Calculated properties

HSE06-D3(BJ)//r²SCAN+rVV10 gives the reaction GeH2* → Ge* + H2(g) (elimination from an adsorbed fragment; the group's H leaves with one of its own H atoms) bridging the two atoms of one dimer (Ge and Ge) on Ge(001)-(2×1), bare except at the reaction site (2.56 nm² cell) (remark: not checked against measurements; the surface rearranged as it relaxed) an activation barrier of 1.10 eV and a reverse barrier (from the adsorbed products) of 0.56 eV.